r2SCAN+rVV10 predicts that a Cl atom (bonded to 2 Zr of the surface) of reacted WCl6 (split into Cl5W (on O and Zr) and Cl (on Zr)) on bare (-111) surface of monoclinic ZrO₂ (coverage 0.75 per nm²) (remark: other products may be lower) has a min. Cl-Zr bond length (to surface) of 2.58 angstrom, a longest Cl–Zr bond length to the surface of 3.03 angstrom and a z coordinate relative to the highest non-hydrogen atom of the slab without adsorbate of 0.9 angstrom.